bond-breaking step Ir(CH2CHCH2)3* → Ir(CH2CHCH2)2(CH2CCH2)* + hydrogen adatom on iridium (111) with a preadsorbed NH density of 5.6 nm⁻², in-plane cell area 1.61 nm² | optB88-vdW//rev-vdW-DF2 (remark: the same calculation in rev-vdW-DF2 missed its lab check on clean surfaces' barriers; the layer has a lower arrangement that the search missed; the search may have missed a lower arrangement of the layer; it binds differently on the clean surface) | ETS(covered) − ETS(clean), both relative to the gas phase 1.08 eV